1. PbGeO₄ (P2₁/c, No. 14): BEEF-vdW (remark: doubtful: the gap is so narrow that the bands may be crossed or inverted) computed band gap 0.09 eV
2. Pb₂CaBr₅Cl (Cm, No. 8): PBEsol+D3(BJ) (remark: doubtful: it includes the strain energy of another functional's geometry) formation energy -1.54 eV per atom
3. VHfSi₂O₇ (C2, No. 5): HSE06 hybrid DFT computed band gap 3.39 eV
4. PtRuO₄ (Cmmm, No. 65), -1.2% (001) biaxial strain: r2SCAN meta-GGA lowest optical phonon at the zone centre (negative if imaginary) 96.88 cm⁻¹
5. manganese aluminium boride MAB phase, under uniaxial strain of -2% in the [100] direction: PET-OMat-S (machine-learned potential) energy relative to the unstrained cell 4.578 meV/atom, uniaxial stress, positive in tension -8.201 GPa
6. TiSeTe (P3m1, No. 156): optB88-vdW computed band gap 0.00 eV
7. CaBa₂Cl₆ (P-62m, No. 189): GGA-PBEsol elastic Debye temperature 247.6 K
8. K2AcScSe4 (P2/m): optB86b-vdW volume 30.0 Å³ per atom
9. AgV (P4/nmm, No. 129): DFT-LDA density of states within about 0.2 eV of the Fermi level 0.914 states/eV per atom
10. Si₂GeSn (Pmm2, No. 25): GGA-PBEsol (remark: without LO-TO splitting) highest zone-center phonon frequency 444 cm⁻¹
11. Sn₃TeSe₅ (R3, No. 146), +1.5% (0001) biaxial strain, out-of-plane dimension fixed: DFT-LDA (remark: without LO-TO splitting) highest zone-center phonon frequency 228 cm⁻¹
12. BiSbSTeSe (Cm, No. 8): HSEsol (remark: doubtful: it includes the strain energy of another functional's geometry) energy of mixing from BiSbSTe2 and BiSbSSe2 in the Cm structure -10.30 meV/atom
13. In₃BN₂P₂ (P-4m2, No. 115), -1.5% (001) biaxial strain: GGA-PBEsol (remark: without LO-TO splitting) highest zone-center phonon frequency 646 cm⁻¹
14. Ti₆CO₂ (P-31m, No. 162): LAK (remark: doubtful: it includes the strain energy of another functional's geometry) formation energy -1.48 eV per atom
15. Al₄GaN₂As₃ (I-4m2, No. 119): GGA-PBEsol (remark: without LO-TO splitting) highest zone-center phonon frequency 530 cm⁻¹
16. AlAsSiSe (P3m1, No. 156): r2SCAN+D4 mean electron effective mass 0.49 electron masses
17. BeK₂Rb₂P₂ (R-3m, No. 166): PBE0 computed band gap 2.28 eV
18. Zr₂HfO₆ (P-31m, No. 162): TASK (remark: doubtful) mean electron effective mass 1.24 electron masses
19. InCuSb (F-43m): HSE12+SOC (remark: doubtful) density of states within about 0.2 eV of the Fermi level 0.379 states/eV per atom, mean Fermi velocity 10.35 10⁵ m/s
20. BeTe (F-43m): WC computed band gap 1.91 eV [measured: band gap 2.8 eV (zinc blende, 300 K, indirect, optical reflection)]
21. Ca2CoO3 (P-3m1), on the lattice of Ca2MnO3: HSE06 hybrid DFT (remark: doubtful) computed band gap 4.08 eV
22. ScHfAu4 (P4/mmm): GGA-PBEsol resistivity times mean free path, ρλ (in the basal plane) 17.54 10⁻¹⁶ Ω m², resistivity times mean free path, ρλ (along c) 148.4 10⁻¹⁶ Ω m², Poisson's ratio (Hill average) 0.323
23. PbCu₂Mg₃ (P4/mmm, No. 123): PET-OMAD-S (machine-learned potential) (remark: without LO-TO splitting) highest zone-center phonon frequency 275 cm⁻¹
24. GaInCa₂N₂ (P4mm, No. 99): PET-OMat-S (machine-learned potential) shear modulus (Hill average) 48.09 GPa, Young's modulus (Hill average) 118.2 GPa, elastic constant C11 123.1 GPa, elastic constant C12 44.27 GPa, elastic constant C13 33.41 GPa, elastic constant C33 192.8 GPa
25. LiMgTeI (P3m1): GGA-PBEsol (remark: without LO-TO splitting) highest zone-center phonon frequency 293 cm⁻¹
26. Ga₂Zn₂ScSr (P-3m1, No. 164): DFT-LDA formation energy -0.52 eV per atom
27. ScO2 (P-1), +3% uniaxial strain along [001]: r2SCAN meta-GGA density of states within about 0.2 eV of the Fermi level 0.307 states/eV per atom, energy relative to the unstrained cell 4.097 meV/atom, uniaxial stress, positive in tension 3.966 GPa
28. CdB2SiO6 (R-3): evGW0@r2SCAN computed smallest direct gap 7.308 eV
29. CsBrF₂ (C2/m, No. 12): PBEsol+D3 highest zone-centre vibration of the computed cell 457.6 cm⁻¹
30. ZrAg₂TeO₆ (R3, No. 146): GGA-PBEsol (remark: doubtful: the cell is unstable against strain in DFT) elastic constant C11 185.7 GPa, elastic constant C12 129.7 GPa, elastic constant C13 67.40 GPa, elastic constant C33 80.36 GPa, elastic constant C44 -5.16 GPa
31. Al₃Au₅PdZr₃ (Imm2, No. 44): GGA-PBEsol formation energy -0.64 eV per atom
32. ZnScRbBr₆ (P312, No. 149): GGA-PBEsol volume 33.8 Å³ per atom